Computed values

B$_{4}$PN$_{3}$ (Cm) was studied in PBEsol, where its Vickers hardness (empirical estimate) equals 38.70 GPa, its longitudinal speed of sound in a polycrystal equals 13.74 km/s, its transverse speed of sound in a polycrystal equals 8.787 km/s and its elastic Debye temperature equals 1484 K.